low-density a-InGaZnO₄ model with ρ = 4.75 g·cm⁻³, O atom (bonded to 2 In and 1 Zn; to 2 In and 2 Zn without the defect; 2.69 Å from the defect) at interstitial H (charge +1; as a hydroxyl; nearest metals Zn at 2.5 Å, Ga at 2.6 Å, Zn at 2.6 Å, In at 2.6 Å and In at 2.8 Å) / r2SCAN (remark: not checked against measurements; a learned potential made the glass; without the cell's charged background, about 0.2 eV higher per unit of positive charge; with the core hole its sign may differ) / initial-state O 1s core-level binding energy shift relative to the O average in the defect-free film -0.24 eV / ΔEB(O 1s, initial state) with respect to the same site in the defect-free cell -0.24 eV